Calculations on V3WSe8 in Cm, no. 8 with r2SCAN+U+rVV10 and PBEsol+U (remark: signs depend on the cell's orientation) yield a piezoelectric modulus e31 of 0.06 C/m2, a piezoelectric modulus e32 of 0.08 C/m2, a piezoelectric modulus e33 of 0.82 C/m2 and a piezoelectric modulus e35 of -0.08 C/m2.
With r2SCAN+rVV10 and r2SCAN, we obtain for Ba2GeTe4 in Ama2, no. 40 (remark: signs depend on the cell's orientation) a piezoelectric modulus e15 of -0.51 C/m2, a piezoelectric modulus e24 of 0.21 C/m2, a piezoelectric modulus e31 of -0.47 C/m2, a piezoelectric modulus e32 of 0.06 C/m2 and a piezoelectric modulus e33 of 0.27 C/m2.
Calculations on KPrGeSe4 in P2_1, no. 4 with r2SCAN+rVV10 and r2SCAN (remark: signs depend on the cell's orientation) yield a piezoelectric modulus e34 of 0.03 C/m2 and a piezoelectric modulus e36 of -0.03 C/m2.
Calculations on Sr3YCr2O8 in P1, no. 1 with r2SCAN+U and HSE06 (remark: signs depend on the cell's orientation) yield a piezoelectric modulus e31 of 0.06 C/m2, a piezoelectric modulus e32 of -0.03 C/m2, a piezoelectric modulus e33 of -0.02 C/m2, a piezoelectric modulus e34 of -0.03 C/m2, a piezoelectric modulus e35 of -0.02 C/m2 and a piezoelectric modulus e36 of 0.09 C/m2.
With r2SCAN+rVV10 and r2SCAN, we obtain for BaCaMgP2 in Cmc2_1, no. 36 (remark: signs depend on the cell's orientation) a piezoelectric modulus e15 of 0.07 C/m2, a piezoelectric modulus e24 of 0.24 C/m2, a piezoelectric modulus e31 of -0.11 C/m2, a piezoelectric modulus e32 of 0.55 C/m2 and a piezoelectric modulus e33 of -0.69 C/m2.
Calculations on MgAl10O16 in R3m, no. 160 with r²SCAN (remark: signs depend on the cell's orientation) yield a piezoelectric modulus e15 of 0.14 C/m2, a piezoelectric modulus e22 of 0.22 C/m2, a piezoelectric modulus e31 of 0.08 C/m2 and a piezoelectric modulus e33 of -0.19 C/m2.
With r²SCAN, we obtain for KSbB2O6 in Cc, no. 9 (remark: signs depend on the cell's orientation) a piezoelectric modulus e31 of 0.18 C/m2, a piezoelectric modulus e32 of -0.19 C/m2, a piezoelectric modulus e33 of 0.28 C/m2 and a piezoelectric modulus e35 of 0.16 C/m2.
Calculations on melilite-type Ba2ZnGe2OS6 with r²SCAN (remark: signs depend on the cell's orientation) yield a piezoelectric modulus e14 of -0.16 C/m2 and a piezoelectric modulus e36 of -0.08 C/m2.
With r2SCAN+U and HSE06, we obtain for CaSc2MoO6 in P1, no. 1 (remark: signs depend on the cell's orientation) a piezoelectric modulus e11 of 0.29 C/m2, a piezoelectric modulus e12 of -0.36 C/m2, a piezoelectric modulus e13 of -0.02 C/m2, a piezoelectric modulus e14 of -0.03 C/m2, a piezoelectric modulus e15 of -0.12 C/m2 and a piezoelectric modulus e16 of -0.02 C/m2.
With r2SCAN+rVV10 and r2SCAN, we obtain for InAlSe3 in Cmc21 (remark: signs depend on the cell's orientation) a piezoelectric modulus e15 of 0.09 C/m2, a piezoelectric modulus e24 of 0.04 C/m2, a piezoelectric modulus e31 of 0.04 C/m2, a piezoelectric modulus e32 of 0.01 C/m2 and a piezoelectric modulus e33 of -0.28 C/m2.
With r²SCAN, we obtain for CaGeS2 in Pmc21 (remark: signs depend on the cell's orientation) a piezoelectric modulus e15 of -0.58 C/m2, a piezoelectric modulus e24 of -0.44 C/m2, a piezoelectric modulus e31 of -0.14 C/m2, a piezoelectric modulus e32 of -1.09 C/m2 and a piezoelectric modulus e33 of -1.45 C/m2.
Calculations on CuNi2TeO6 in P1 with r2SCAN+U and HSE06 (remark: signs depend on the cell's orientation) yield a piezoelectric modulus e11 of 0.21 C/m2, a piezoelectric modulus e12 of -0.12 C/m2, a piezoelectric modulus e13 of 0.09 C/m2, a piezoelectric modulus e14 of 0.06 C/m2, a piezoelectric modulus e15 of -0.15 C/m2 and a piezoelectric modulus e16 of -0.08 C/m2.
With r2SCAN+rVV10 and r2SCAN, we obtain for CdSnAsP in Cc, no. 9 (remark: signs depend on the cell's orientation) a piezoelectric modulus e31 of 0.03 C/m2, a piezoelectric modulus e32 of -0.01 C/m2, a piezoelectric modulus e33 of 0.01 C/m2 and a piezoelectric modulus e35 of 0.01 C/m2.
Calculations on SrCaZn2F8 in I-4 with r²SCAN (remark: signs depend on the cell's orientation) yield a piezoelectric modulus e14 of -0.08 C/m2, a piezoelectric modulus e15 of -0.17 C/m2, a piezoelectric modulus e31 of -0.05 C/m2 and a piezoelectric modulus e36 of -0.07 C/m2.
Calculations on BaPdIrO6 in P312, no. 149 with r2SCAN and HSE06 (remark: signs depend on the cell's orientation) yield a piezoelectric modulus e14 of -0.13 C/m2 and a piezoelectric modulus e22 of -0.17 C/m2.
Calculations on Na2ThF6 in P321 with r²SCAN (remark: signs depend on the cell's orientation) yield a piezoelectric modulus e11 of 0.20 C/m2 and a piezoelectric modulus e14 of 0.12 C/m2.
With r2SCAN and HSE06, we obtain for Y3NiAlS7 in P6_3, no. 173 (remark: signs depend on the cell's orientation) a piezoelectric modulus e14 of 0.01 C/m2, a piezoelectric modulus e15 of 0.10 C/m2, a piezoelectric modulus e31 of -0.07 C/m2 and a piezoelectric modulus e33 of -0.88 C/m2.
With r2SCAN+U and HSE06, we obtain for MnPtHfO6 in P4_2nm, no. 102 (remark: signs depend on the cell's orientation) a piezoelectric modulus e15 of -0.20 C/m2, a piezoelectric modulus e31 of -0.05 C/m2 and a piezoelectric modulus e33 of 0.58 C/m2.
Calculations on rubidium iodate in R3m, no. 160 with r²SCAN (remark: signs depend on the cell's orientation) yield a piezoelectric modulus e15 of -0.68 C/m2, a piezoelectric modulus e22 of 0.21 C/m2, a piezoelectric modulus e31 of -0.48 C/m2 and a piezoelectric modulus e33 of -0.95 C/m2.
With r2SCAN+rVV10 and r2SCAN, we obtain for GaAlTeS in P3m1 (remark: signs depend on the cell's orientation) a piezoelectric modulus e15 of 0.00 C/m2, a piezoelectric modulus e22 of 0.19 C/m2, a piezoelectric modulus e31 of 0.01 C/m2 and a piezoelectric modulus e33 of -0.06 C/m2.
Calculations on La6MgGe2Se14 in P3 with r2SCAN+rVV10 and r2SCAN (remark: signs depend on the cell's orientation) yield a piezoelectric modulus e11 of 0.01 C/m2, a piezoelectric modulus e14 of 0.02 C/m2, a piezoelectric modulus e15 of 0.20 C/m2, a piezoelectric modulus e22 of -0.02 C/m2, a piezoelectric modulus e31 of 0.45 C/m2 and a piezoelectric modulus e33 of -0.65 C/m2.
Calculations on GeTeSe in P1 with r2SCAN+rVV10 and r2SCAN (remark: signs depend on the cell's orientation) yield a piezoelectric modulus e31 of 0.03 C/m2, a piezoelectric modulus e32 of 0.02 C/m2, a piezoelectric modulus e33 of 0.49 C/m2, a piezoelectric modulus e34 of 0.22 C/m2, a piezoelectric modulus e35 of -0.07 C/m2 and a piezoelectric modulus e36 of -0.06 C/m2.
With r²SCAN, we obtain for BeGeAsP in Cc, no. 9 (remark: signs depend on the cell's orientation) a piezoelectric modulus e11 of -0.05 C/m2, a piezoelectric modulus e12 of -0.04 C/m2, a piezoelectric modulus e13 of -0.05 C/m2, a piezoelectric modulus e15 of 0.15 C/m2, a piezoelectric modulus e24 of -0.14 C/m2 and a piezoelectric modulus e26 of 0.02 C/m2.
With r2SCAN+rVV10 and r2SCAN, we obtain for InTe in P-6m2 (remark: signs depend on the cell's orientation) a piezoelectric modulus e22 of 0.01 C/m2.